Crystal; Space group; System; Method; Remark; Result
tetragonal ZrRuSi; P4/nmm, No. 129; -; r2SCAN; -; "density of states within about 0.2 eV of the Fermi level 0.451 states/eV per atom; energy relative to the Pnma structure 133.7 meV/atom"
rutile molybdenum dioxide; P4_2/mnm, No. 136; under biaxial strain of +1.5% in the (110) plane; LDA; doubtful: the run may have ended in a false, metastable or unconverged electronic or spin state; density of states within about 0.2 eV of the Fermi level 1.375 states/eV per atom
rhombohedral BaScB2O6; R-3, No. 148; +2% [1-100] uniaxial strain; r2SCAN; -; "density of states within about 0.2 eV of the Fermi level 0.488 states/eV per atom; energy relative to the unstrained cell 2.107 meV/atom; uniaxial stress, positive in tension 2.681 GPa"
orthorhombic Zr3Ir2Cu; Cmmm, No. 65; -; r2SCAN; -; density of states within about 0.2 eV of the Fermi level 0.558 states/eV per atom
orthorhombic Ag2Al; Cmmm, No. 65; -; WC; -; density of states within about 0.2 eV of the Fermi level 0.264 states/eV per atom
hexagonal indium(III) arsenide; P6_3/mmc, No. 194; -; AM05; -; "density of states within about 0.2 eV of the Fermi level 0.395 states/eV per atom; mean Fermi velocity 7.340 10⁵ m/s"
monoclinic MoCr3B4; Pm, No. 6; -; PBEsol; -; density of states within about 0.2 eV of the Fermi level 0.763 states/eV per atom
rhombohedral VMn2GaO6; R3, No. 146; -; r2SCAN; -; "density of states within about 0.2 eV of the Fermi level 0.245 states/eV per atom; spin polarisation near the Fermi level 100 %; largest spin moment on one atom 4.142 μB"
ZrAgAl; P-62m; on the lattice of ZrPtAl; PBEsol; -; "density of states within about 0.2 eV of the Fermi level 0.683 states/eV per atom; elastic constant C11 203.9 GPa; elastic constant C12 73.08 GPa; elastic constant C13 180.9 GPa; elastic constant C33 94.22 GPa; elastic constant C44 95.16 GPa"
tetragonal ZrPd5Ga; P4/mmm, No. 123; uniaxial ε_[001] = +2%, ε⊥ = 0; LDA; -; density of states within about 0.2 eV of the Fermi level 0.179 states/eV per atom
tetragonal MnCo3Fe2Ni2; P-4m2, No. 115; -; LDA; "not the ground state; doubtful"; "density of states within about 0.2 eV of the Fermi level 0.978 states/eV per atom; spin polarisation near the Fermi level -29.23 %; shear modulus (Hill average) 135.2 GPa; Young's modulus (Hill average) 341.2 GPa; elastic constant C11 354.0 GPa; elastic constant C12 195.8 GPa"
tetragonal Ag5Ni4; I4/mmm, No. 139; -; PBEsol; -; "density of states within about 0.2 eV of the Fermi level 0.924 states/eV per atom; spin polarisation near the Fermi level -44.88 %; largest spin moment on one atom 0.494 μB"
cubic VRu7; Fm-3m, No. 225; cell parameters taken from VNi7; HISS; doubtful; density of states within about 0.2 eV of the Fermi level 0.565 states/eV per atom
orthorhombic Ta7In; Cmmm, No. 65; -; HSE06; -; density of states within about 0.2 eV of the Fermi level 0.581 states/eV per atom
rhombohedral Nb6C3N; R3, No. 146; -; HSE06; -; density of states within about 0.2 eV of the Fermi level 0.385 states/eV per atom
Zr6AuBi2; P-62m; -; r2SCAN; -; density of states within about 0.2 eV of the Fermi level 0.608 states/eV per atom
rhombohedral Mg2RhAl3; R-3m, No. 166; at p = 5 GPa; MVS; -; density of states within about 0.2 eV of the Fermi level 0.285 states/eV per atom
ZrTe; P-6m2; +3% uniaxial strain along [1-100], other dimensions held; AM05; doubtful: the average over energy may be far from the value at the Fermi level itself, and can even change the other way; density of states within about 0.2 eV of the Fermi level 0.179 states/eV per atom
hexagonal UPtSn; P-62m, No. 189; uniaxial ε_[1-100] = +1.5%, ε⊥ = 0; LDA; -; "density of states within about 0.2 eV of the Fermi level 2.663 states/eV per atom; spin polarisation near the Fermi level 72.82 %; largest spin moment on one atom 2.189 μB"
monoclinic InGa4N4Sb; Cm, No. 8; -; r2SCAN; doubtful; density of states within about 0.2 eV of the Fermi level 0.155 states/eV per atom
tetragonal Hf8Zn; I4/mmm, No. 139; at p = 2 GPa; PBEsol; -; density of states within about 0.2 eV of the Fermi level 1.017 states/eV per atom
Hg3SnSe3Te; Amm2; -; PBEsol; -; "density of states within about 0.2 eV of the Fermi level 0.290 states/eV per atom; shear modulus (Hill average) 23.52 GPa; Young's modulus (Hill average) 62.95 GPa; Poisson's ratio (Hill average) 0.338; longitudinal speed of sound in a polycrystal 3.242 km/s; transverse speed of sound in a polycrystal 1.604 km/s"
cubic Pt3Sn; Fm-3m, No. 225; -; PBEsol; -; "density of states within about 0.2 eV of the Fermi level 0.468 states/eV per atom; mean Fermi velocity 7.485 10⁵ m/s"
hexagonal TaWGe; P-62m, No. 189; -; MS-B86bl; -; density of states within about 0.2 eV of the Fermi level 0.328 states/eV per atom